(101) surface of α-cristobalite SiO2 with a single-silanol density of 4.9 nm⁻², intact adsorbed EtOH, coverage 0.61 × 10¹⁴ cm⁻²
functional: r2SCAN on r2SCAN+rVV10 geometries
E_vac(with adsorbate) − E_vac(without adsorbate): -0.46 eV